Computed values

Calculations on Si0.51Mg0.28Y0.21O1.02N0.397 glass with HSE06 (remark: a learned potential made the glass) yield a computed band gap E_g including band-tail states of 4.342 eV.

Calculations on 25In2O3-46.2ZnO-28.7ZrO2 glass (mol%) with r2SCAN (remark: a learned potential made the glass) yield a dielectric constant κ (static) of 18.264.